[SevenNet-0 (machine-learned potential)] LiBa3Ru2O9 (space group #164), neutral O vacancy (VO) (next to 2 Ru), 30 atoms per supercell, pure elements as reference: defect formation enthalpy ΔHf = 1.9 eV
[HSE06] Ba2AgCu (space group #2), neutral C at an interstitial site (C_i), 32 atoms per supercell, pure elements as reference (remark: doubtful: it includes the strain energy of another functional's geometry): defect formation enthalpy ΔHf = 2.0 eV
[MACE-MPA-0 (machine-learned potential)] RuNi4 (space group #87), neutral C at an interstitial site (C_i), in the ruthenium-rich limit, using a cell of 30 atoms: defect formation enthalpy ΔHf = 0.5 eV
[MACE-MPA-0 (machine-learned potential)] L12 YTl3, neutral Y vacancy (VY), in the thallium-rich limit, using a cell of 32 atoms: defect formation enthalpy ΔHf = 0.9 eV
[r2SCAN+rVV10] Co6Ga5Ge (space group Cmmm), neutral Co vacancy (next to 6 Co, 7 Ga and 1 Ge), 36-atom cell, from the pure elements (remark: doubtful: it includes the strain energy of another functional's geometry): defect formation enthalpy ΔHf = 0.2 eV
[HSE06] Zr8NO3 (space group C2/m), neutral O interstitial, 36-atom cell, from the pure elements (remark: doubtful: it includes the strain energy of another functional's geometry): defect formation enthalpy ΔHf = -4.7 eV
[PBEsol] MgNiIn5 (space group #123), neutral Mg vacancy (VMg), 28 atoms per supercell, pure elements as reference: defect formation enthalpy ΔHf = 0.3 eV
[r2SCAN+SOC] HfSnS2Te2 (space group #8), neutral Sn vacancy (VSn) (next to 2 S and 4 Te), 36 atoms per supercell, pure elements as reference (remark: doubtful: it includes the strain energy of another functional's geometry): defect formation enthalpy ΔHf = 1.7 eV
[r2SCAN] CrAg7 (space group #225), neutral Ag-on-Cr antisite defect (AgCr), in the chromium-rich limit, using a cell of 32 atoms: defect formation enthalpy ΔHf = -0.8 eV
[r2SCAN] β-LiFePO4, neutral O vacancy (VO) (3-fold site), 28 atoms per supercell, pure elements as reference: defect formation enthalpy ΔHf = 4.8 eV
[MACE-MPA-0 (machine-learned potential)] InAlI4 (space group #11), neutral In vacancy (VIn), 24 atoms per supercell, pure elements as reference (remark: doubtful: it includes the strain energy of another functional's geometry): defect formation enthalpy ΔHf = 0.9 eV
[MS1] VRuCoSi3 (space group #160), neutral Co vacancy (Vac_Co), 24 atoms per supercell, pure elements as reference (remark: doubtful: it includes the strain energy of another functional's geometry): defect formation enthalpy ΔHf = 2.9 eV